compound; space group; method; adsorption energy of S by RPBE [eV]
orthorhombic Mn11Sb8(001) slab; #62; RPBE; -1.81